Crystal & Space group & Method & Result \\
\hline
SrRhAgP & P4/nmm & DFT (r2SCAN) & real part ε$_1$ of the complex permittivity for 633 nm light -4.2; optical dielectric constant (imaginary part, 633 nm) 7.6 \\
yttrium gallium telluride YGaTe$_3$ & #40 & r2SCAN+rVV10 & hole density-of-states effective mass 0.56 m_0; effective density of states in the valence band at 300 K 1e+19 cm⁻³; E(VB) − E(VB−1) 0.23 eV \\
Rb2Bi(IO3)5 & Aem2 & DFT (r2SCAN) & calculated smallest direct gap 3.46 eV; calculated electronic band gap E$_g$ with SOC included 3.11 eV \\
cesium aluminum selenide CsAlSe$_2$ & #15 & r2SCAN+rVV10 shifted to the HSE06 gap & n$_b$(589 nm) 2.07; refractive index at 589 nm normal to the bc plane 2.07; RI at 589 nm (along c) 2.15 \\
Ni3S4 & Fd-3m & hybrid DFT (HSE06) & calculated electronic band gap 0.0 eV \\
SbSBr & Pnma & r2SCAN+rVV10 & conduction-band effective mass 0.48 m_0 \\
Y-Rh-Bi compound Y$_5$Rh$_2$Bi & #140 & DFT (r2SCAN) & formation energy per atom -0.8 eV atom⁻¹ \\
SrFePoO$_6$ & #5 & r2SCAN+U & net magnetization 0.36 T \\
Os2O5 & C2/c & DFT (r2SCAN) & nearest-neighbour bond length d(Os–O) 1.85 Å \\
rubidium silver neptunium oxide Rb$_2$AgNp$_3$O$_{12}$ & #166 & DFT (r2SCAN) & volume per atom 18 Å³/atom \\
RhPS & #198 & DFT (r2SCAN) & EFG V$_{zz}$ (Rh) -4.14 ×10²¹ V/m²; asymmetry parameter of the electric field gradient at Rh 0.00; EFG V$_{zz}$ (P) 9.58 ×10²¹ V/m²; asymmetry parameter of the electric field gradient at P 0.00; EFG V$_{zz}$ (S) 8.23 ×10²¹ V/m²; asymmetry parameter of the electric field gradient at S 0.00 \\
Mn-Ni compound MnNi$_2$ & #141 & DFT (r2SCAN) & net magnetization 1.65 T; degree of spin polarisation at the Fermi energy -35 % \\